Simulation summary

Task: estimate the HSE06 result for Pt2Cu (001) [Cmcm] (d_slab = 3.9 Å).
Answer: calculated bandgap 0.00 eV

Task: estimate the HSE06 result for Ti3Pt2NiSi3 (010) [Imm2] (d_slab = 12.2 Å).
Answer: calculated bandgap 0.65 eV

Q: What does r2SCAN+D3(BJ)-ATM give for ordered In0.6Ga0.4P (010) [Imm2] (d_slab = 10.1 Å)?
A: The calculated bandgap is 1.39 eV.

Q: What does HSEsol give for ScV2B6 (10-10) [P6/mmm] (d_slab = 13.6 Å)?
A: The calculated bandgap is 0.00 eV.